[LDA] Al6AsSb5 (space group Cm), neutral missing Al atom (V_{Al}) (site 1 of 6), supercell size: 48 atoms, reference: pure elements (remark: doubtful: it includes the strain energy of another functional's geometry): energy of formation = 2.62 eV
[PBEsol+DMFT] Ni4AgIn (space group F-43m), Co substituting for Ni (Co_{Ni}), on 1 of 16 sublattice sites: highest long-lived on-site d-electron moment in the paramagnetic (PM) phase = 1.023 μ_B, maximum short-time (τ = 0) d-shell moment = 1.655 μ_B
[LDA] MnAgZn (100) (space group P4/nmm), thickness t = 6.9 Å (remark: doubtful): electron work function = 3.81 eV
[HSE06+D3(BJ)] NiTa2S6 (space group C2/m), 2D form, thickness 1 layer (remark: doubtful): computed minimum direct band gap = 0.773 eV
[r2SCAN] Cs2IrF6 (space group Fm-3m), neutral missing Ir atom (V_{Ir}), supercell size: 36 atoms, reference: pure elements (remark: doubtful: the reference from which the result counts may be unsound): energy of formation = 8.49 eV
[r2SCAN] Ni3In (space group P63/mmc), Rh substituting for In, 1 in 6 (remark: doubtful): net μ_spin per cell = 7.364 μ_B
[PBEsol] Ni5Co5Cu (space group Cm): ρ = 9.393 g/cm³, mean nearest-neighbour distance = 2.427 Å, lattice parameter a = 12.52 Å, b = 3.472 Å, c lattice constant = 5.503 Å, lattice parameter β (conventional cell) = 105.5 degrees
[rev-vdW-DF2] CuAl5 (space group P-3m1), Mn substituting for Cu (Mn_{Cu}), on 1 of 4 sublattice sites (remark: doubtful: it includes the strain energy of another functional's geometry): ΔE_sub = 0.06 eV